{"formula": "PdTa2S3Se3", "sg": "Cm, No. 8", "xc": "PBE+D3(BJ)", "average spacing between neighboring layers [Å]": 5.894}
{"formula": "ZnPTe3", "sg": "C2/m, No. 12", "xc": "PBE+D3(BJ)", "average spacing between neighboring layers [Å]": 6.964}
{"formula": "Hf4S5Se3", "sg": "Cm, No. 8", "xc": "r2SCAN+D3(BJ)", "average spacing between neighboring layers [Å]": 6.034}
{"formula": "tin platinum sulfide (SnPt2S6)", "sg": "C2/m, No. 12", "xc": "r2SCAN+D3(BJ)", "average spacing between neighboring layers [Å]": 5.653}
{"formula": "lead cadmium bromide (PbCdBr4)", "sg": "P2/m, No. 10", "xc": "rev-vdW-DF2", "average spacing between neighboring layers [Å]": 6.259}
{"formula": "hafnium tantalum selenide (HfTaSe4)", "sg": "C2/m, No. 12", "xc": "PBE+D3(BJ)", "average spacing between neighboring layers [Å]": 6.095}
{"formula": "H4SnN2F2", "sg": "C2/m, No. 12", "xc": "r2SCAN+D3(BJ)", "average spacing between neighboring layers [Å]": 4.743}
{"formula": "Hf3TiSSe7", "sg": "Cm", "xc": "PBE+D3(BJ)", "average spacing between neighboring layers [Å]": 5.995}
{"formula": "In3TeSeS", "sg": "Cm, No. 8", "xc": "PBE+D3(BJ)", "average spacing between neighboring layers [Å]": 8.537}
{"formula": "TlGeF3", "sg": "P21/m, No. 11", "xc": "rev-vdW-DF2", "average spacing between neighboring layers [Å]": 6.968}
{"formula": "Hf3S5Te", "sg": "Cm, No. 8", "xc": "PBE+D3(BJ)", "average spacing between neighboring layers [Å]": 6.047}
{"formula": "titanium tin sulfide (TiSnS4)", "sg": "C2/m, No. 12", "xc": "PBE+D3(BJ)", "average spacing between neighboring layers [Å]": 5.580}
{"formula": "MoSeS", "sg": "C2/m, No. 12", "xc": "r2SCAN+D3(BJ)", "average spacing between neighboring layers [Å]": 6.384}
{"formula": "tin platinum selenide (SnPtSe4)", "sg": "P21/m, No. 11", "xc": "rev-vdW-DF2", "average spacing between neighboring layers [Å]": 5.667}
{"formula": "zirconium platinum selenide (ZrPtSe4)", "sg": "P2/m, No. 10", "xc": "PBE+D3(BJ)", "average spacing between neighboring layers [Å]": 5.882}
{"formula": "MoSeTe", "sg": "P21/m, No. 11", "xc": "PBE+D3(BJ)", "average spacing between neighboring layers [Å]": 6.503}
{"formula": "molybdenum tin telluride (Mo3SnTe8)", "sg": "Pm, No. 6", "xc": "PBE+D3(BJ)", "average spacing between neighboring layers [Å]": 13.69}
{"formula": "AgP2VSe6", "sg": "C2", "xc": "r2SCAN+D3(BJ)", "average spacing between neighboring layers [Å]": 6.642}
{"formula": "BiSbSeTe2", "sg": "Pm", "xc": "r2SCAN+D3(BJ)", "average spacing between neighboring layers [Å]": 10.23}
{"formula": "Ge5SiP6", "sg": "Cm, No. 8", "xc": "PBE+D3(BJ)", "average spacing between neighboring layers [Å]": 5.997}
{"formula": "Sn4Se3S5", "sg": "Cm, No. 8", "xc": "PBE+D3(BJ)", "average spacing between neighboring layers [Å]": 5.900}
{"formula": "tantalum tin sulfide (TaSnS4)", "sg": "P2/m, No. 10", "xc": "PBE+D3(BJ)", "average spacing between neighboring layers [Å]": 5.630}
{"formula": "niobium tungsten selenide (NbWSe4)", "sg": "C2/m, No. 12", "xc": "r2SCAN+D3(BJ)", "average spacing between neighboring layers [Å]": 6.442}
{"formula": "tantalum palladium sulfide (Ta2PdS6)", "sg": "C2/m, No. 12", "xc": "rev-vdW-DF2", "average spacing between neighboring layers [Å]": 5.830}